Calculated properties

crystal & symmetry & system & method & remark & result & experimental value \\
\hline
Fe2Pd7 & Fmmm & - & rVV10 & - & density of states within about 0.4 eV of the Fermi level 0.881 states/eV per atom; spin polarisation near the Fermi level -48.58 %; largest spin moment on one atom 3.187 μB & - \\
SnGeSSe3 & P3m1 & - & optB88-vdW & - & energy of formation -0.23 eV per atom & - \\
wolframite-type magnesium wolframate & - & ε_biax = +1% in the (001) plane & optB88-vdW & - & theoretical smallest direct gap 3.599 eV & unstrained MgWO4 (wolframite, P2/c): band gap = 4.06 eV (direct, optical absorption) \\
ordered TaTiGe0.5Si0.5 & P4mm & - & LAK & - & energy of formation -0.48 eV per atom & - \\
InGaAl2Sb3As & Cm & - & WC & doubtful: it includes the strain energy of another functional's geometry & energy of formation -0.03 eV per atom & - \\
Ti2NbSn & Ama2 & on the lattice of Ti2VSn & HSE06 & doubtful: the average over energy may be far from the value at the Fermi level itself, and can even change the other way & density of states within about 0.2 eV of the Fermi level 0.970 states/eV per atom & - \\
ordered Cs2.5Rb0.5AuBr2 & C2 & - & GW (G₀W₀@HSE06) & - & theoretical band gap 5.53 eV & - \\
ordered In0.25Al0.75Sb & I4/mmm & - & SCAN & - & density of states within about 0.2 eV of the Fermi level 0.520 states/eV per atom & - \\
ordered LuSBr0.5I0.5 & Pmm2 & - & r2SCAN+D3(BJ) & - & energy of formation -2.28 eV per atom & - \\
ordered Zr0.5Ti0.5Se2.5S0.5 & Pm & - & HSE06+D3(BJ) & - & energy of mixing from ZrTiS6 and ZrTiSe6 in the Pm structure 10.03 meV/atom & - \\
hcp aluminium & P63/mmc & +1.2% [1-100]/[0001] shear strain & HSE06 & - & lowest optical phonon at the zone centre (negative if imaginary) 142.0 cm⁻¹ & - \\
wurtzite Si0.5Ge0.5 & P63mc & ε_biax = +1.2% in the (0001) plane & MS1 & - & energy relative to the unstrained cell 4.075 meV/atom; mean in-plane stress, positive in tension 2.630 GPa & - \\